crystal	space group	system	theory	remark	result
zinc-blende GaAs	F-43m	Ti on Ga's site, neutral, 1 unpaired electron, 1e20 defects/cm³	r2SCAN + T-matrix and Boltzmann transport	this method missed its lab check; leaves out scattering by the defect's spin or reorientation	κL (300 K, defect mass perturbation only) 40.6 W m⁻¹ K⁻¹; phonon thermal conductivity at 300 K with defect-induced force-constant changes but no mass difference 27.2 W m⁻¹ K⁻¹
ZnTe	-	gallium dopant on a zinc site, +1 charge state, 1 × 10²⁰ defects per cm³, excluding phonon scattering by free carriers	PBEsol (partly with r2SCAN force constants) + T-matrix and Boltzmann transport	the same calculation in r2SCAN missed its lab check on dopants that give free carriers	κL (300 K, defect mass perturbation only) 21.6 W m⁻¹ K⁻¹
zinc-blende BP	F-43m	H on P's site, charge +2, H relaxed off the site, no free-carrier scattering	PBEsol (partly with r2SCAN force constants) + T-matrix and Boltzmann transport	the same calculation in r2SCAN missed its lab check on dopants that give free carriers; from a small supercell, whose images affect the defect strongly	lattice thermal conductivity at 300 K for a defect concentration of 1 × 10¹⁷ cm⁻³ 492 W m⁻¹ K⁻¹; lattice component of the thermal conductivity at 300 K with 1 × 10¹⁸ defects per cm³ 462 W m⁻¹ K⁻¹; kL (300 K, defect conc. 1e19 cm⁻³) 322 W m⁻¹ K⁻¹; phonon thermal conductivity at 300 K and a defect density of 1 × 10²⁰ cm⁻³ 128 W m⁻¹ K⁻¹
GaN	-	iron at an interstitial site, charge state +2, 4 unpaired electrons, free-carrier scattering neglected, defect concentration 1 × 10²⁰ cm⁻³	HSE06 (partly with r2SCAN force constants) + T-matrix and Boltzmann transport	the same calculation in r2SCAN missed its lab check on dopants that give free carriers; the defect's scattering is probably a little low; leaves out scattering by the defect's spin or reorientation; the force constants are rough	phonon thermal conductivity normal to the c-axis at 300 K 91.2 W m⁻¹ K⁻¹; c-axis lattice thermal conductivity κL at 300 K 86.8 W m⁻¹ K⁻¹